r2SCAN run on La4Os12Ir3As49 (space group R3, No. 146) finished: volumetric mass density = 9.23 g/cm^3, formation energy ΔEcp relative to the most competing phases = 29 meV per atom, cohesion energy = 4.51 eV per atom
r2SCAN run on Sr2Zr5N8 (space group C2/m) finished: volumetric mass density = 5.66 g/cm^3, formation energy ΔEcp relative to the most competing phases = 44 meV per atom, cohesion energy = 6.35 eV per atom
r2SCAN run on SrAl2C2 (space group Pnma, No. 62) finished: volumetric mass density = 4.05 g/cm^3, cohesion energy = 4.98 eV per atom
r2SCAN run on Ta3Sb5O16 (space group P1) finished: volumetric mass density = 7.23 g/cm^3, formation energy ΔEcp relative to the most competing phases = 0 meV per atom, cohesion energy = 5.58 eV per atom
r2SCAN run on CoNiB2 (space group P21/m) finished: volumetric mass density = 7.46 g/cm^3, formation energy ΔEcp relative to the most competing phases = 11 meV per atom, cohesion energy = 5.67 eV per atom, density of states at the Fermi level = 0.47 per eV per atom
r2SCAN+rVV10 run on InBAs2 (space group I-42d, No. 122) finished: volumetric mass density = 5.82 g/cm^3, formation energy ΔEcp relative to the most competing phases = 172 meV per atom, cohesion energy = 3.84 eV per atom
r2SCAN run on LiSr4Pt6AlF36 (space group P1) finished: volumetric mass density = 5.23 g/cm^3, formation energy ΔEcp relative to the most competing phases = 36 meV per atom, cohesion energy = 4.11 eV per atom
r2SCAN+rVV10 run on NaCaHO (space group Cm, No. 8) finished: volumetric mass density = 2.44 g/cm^3, formation energy ΔEcp relative to the most competing phases = 34 meV per atom, cohesion energy = 3.89 eV per atom
r2SCAN run on Cu2ZnSiTe4 (space group Pc, No. 7) finished: volumetric mass density = 5.71 g/cm^3, formation energy ΔEcp relative to the most competing phases = 13 meV per atom, cohesion energy = 3.10 eV per atom; vs measured: Cu2ZnSiTe4 (tetragonal): density = 5.795 g/cm³ (from X-ray cell)
r2SCAN+rVV10 run on Ba3PtSe (space group P3m1, No. 156) finished: volumetric mass density = 5.50 g/cm^3, formation energy ΔEcp relative to the most competing phases = 89 meV per atom, cohesion energy = 4.37 eV per atom, density of states at the Fermi level = 0.33 per eV per atom
r2SCAN+rVV10 run on AlNbCl8 (space group P41, No. 76) finished: volumetric mass density = 2.27 g/cm^3, formation energy ΔEcp relative to the most competing phases = 33 meV per atom, cohesion energy = 3.76 eV per atom
r2SCAN+rVV10 run on NiNbO3 (space group P-1) finished: volumetric mass density = 6.18 g/cm^3, formation energy ΔEcp relative to the most competing phases = 196 meV per atom, cohesion energy = 6.19 eV per atom
r2SCAN run on LaPdZn (space group Pnma, No. 62) finished: volumetric mass density = 7.99 g/cm^3, formation energy ΔEcp relative to the most competing phases = -28 meV per atom, cohesion energy = 3.89 eV per atom, density of states at the Fermi level = 0.73 per eV per atom
r2SCAN+rVV10 run on Cu2FeInSe4 (space group I-42m) finished: volumetric mass density = 5.65 g/cm^3, formation energy ΔEcp relative to the most competing phases = 32 meV per atom, cohesion energy = 3.75 eV per atom
r2SCAN+rVV10 run on Zn(OH)F (space group Pnma) finished: volumetric mass density = 4.60 g/cm^3, cohesion energy = 3.79 eV per atom
r2SCANh run on SrZn15TeS15 (space group Pmn21) finished: volumetric mass density = 4.18 g/cm^3